Simulation summary

| compound | symmetry | case | method | remark | result |
|---|---|---|---|---|---|
| In3N2P | Cmc2_1 | Pb_In (site 3 of 3), substitution level 1/12 | DFT-HSE06 | - | DOS near EF (about ±0.4 eV) 0.095 states/eV per atom |
| CdMo23Ir8 | I-4m2 | - | OFR2 | - | DOS near EF (about ±0.4 eV) 0.979 states/eV per atom |
| TaMo3S3Se5 | P3m1 | Se_Mo⁰ (site 2 of 3), periodic cell with 36 atoms | rMS-RPBEl | - | DOS near EF (about ±0.4 eV) 0.304 states/eV per atom |
| FeSi-type PtAl | - | Ru_Al, substitution level 1/16 | HISS | - | DOS near EF (about ±0.4 eV) 0.238 states/eV per atom |
| Y2IrPd3Ga4 | P-4m2 | Si_Ga (site 2 of 3), substitution level 1/12 | DFT-PBEsol | doubtful: it relaxed to a cell whose proportions differ from the given one's by over 8% | DOS near EF (about ±0.4 eV) 0.533 states/eV per atom |
| IrCo3Ni4 | C2/m | neutral Ni vacancy (next to 5 Co, 1 Ir and 6 Ni), 32-atom cell | optPBE-vdW | - | DOS near EF (about ±0.4 eV) 1.296 states/eV per atom; spin polarisation near the Fermi level -49.68 %; total magnetic moment per cell 29.95 Bohr magnetons; maximum local spin moment 1.718 Bohr magnetons |
| Ti4NbCN4 | R3m | neutral N vacancy (site 2 of 4), 40-atom cell | DFT-HSE06 | - | DOS near EF (about ±0.4 eV) 0.308 states/eV per atom |
| Sc5Co2Te | Fmmm | Ta_Sc (4-fold site), substitution level 1/20 | DFT-r2SCAN | - | DOS near EF (about ±0.4 eV) 0.820 states/eV per atom |
| θ-Al2Cu | I4/mcm | - | WC | - | DOS near EF (about ±0.4 eV) 0.337 states/eV per atom |
| BaNiCu2 | R3m | neutral Ni vacancy, 32-atom cell | DFT-r2SCAN | - | DOS near EF (about ±0.4 eV) 0.559 states/eV per atom |
| NbMo3S2Se6 | P3m1 | Mo_i⁰, periodic cell with 36 atoms | GFN1-xTB (tight binding) | - | DOS near EF (about ±0.4 eV) 0.480 states/eV per atom |
| La5In3O | Fmmm | Pb_In (9-fold site), substitution level 1/12 | r2SCAN+rVV10 | - | DOS near EF (about ±0.4 eV) 0.836 states/eV per atom |
| Ti5In2 | C2/m | Vac_Ti⁰ (site 2 of 3), periodic cell with 28 atoms | r2SCAN+D3(BJ)-ATM+SOC | - | DOS near EF (about ±0.4 eV) 1.115 states/eV per atom |
| NbIn | I4/mmm | Nb_In⁰, periodic cell with 24 atoms | DFT-PBEsol | - | DOS near EF (about ±0.4 eV) 0.703 states/eV per atom |
| TiMnCu4Ga2 | P4/mmm | Hf_Ti, substitution level 1/4 | WC | - | DOS near EF (about ±0.4 eV) 0.363 states/eV per atom; spin polarisation near the Fermi level 7.30 %; total magnetic moment per cell 15.43 Bohr magnetons; maximum local spin moment 3.730 Bohr magnetons |
| CaLaPt2Ni6B2 | P6/mmm | Ni_B⁰, periodic cell with 36 atoms | r2SCAN+rVV10 | doubtful: the average over energy may be far from the value at the Fermi level itself, and can even change the other way | DOS near EF (about ±0.4 eV) 0.623 states/eV per atom |
| IrAl3 | P63/mmc | Pb substituting for Al (3-fold site), 16.7% Pb | vdW-DF-C09 | - | DOS near EF (about ±0.4 eV) 0.304 states/eV per atom |
| Y3TaPd12 | P4/mmm | Y_Pd⁰ (site 4 of 5), periodic cell with 32 atoms | rMS-RPBEl | - | DOS near EF (about ±0.4 eV) 0.263 states/eV per atom |
| Sc3RhAl3Si2 | P-62m | Sn_Al, substitution level 1/9 | AM05 | - | DOS near EF (about ±0.4 eV) 0.392 states/eV per atom |
| Mg2Rh2Zn | P4/mbm | Vac_Zn⁰, periodic cell with 40 atoms | DFT (LDA) | - | DOS near EF (about ±0.4 eV) 0.612 states/eV per atom |
| ScRhCuSi2 | I-4m2 | Si_Cu⁰, periodic cell with 25 atoms | r2SCAN+rVV10 | - | DOS near EF (about ±0.4 eV) 0.466 states/eV per atom |
| PtPd6Au | P4/mmm | Ni_Pt, substitution level 1/4 | HSEsol | - | DOS near EF (about ±0.4 eV) 0.569 states/eV per atom; spin polarisation near the Fermi level -58.39 %; total magnetic moment per cell 11.87 Bohr magnetons; maximum local spin moment 1.471 Bohr magnetons |
| TaV2W3 | P4/mmm | Mo_W (next to 8 V and 6 W), substitution level 1/12 | DFT-r2SCAN | - | DOS near EF (about ±0.4 eV) 0.809 states/eV per atom |
| YZrP2 | R-3m | P_i⁰, periodic cell with 28 atoms | DFT-PBEsol | - | DOS near EF (about ±0.4 eV) 0.373 states/eV per atom |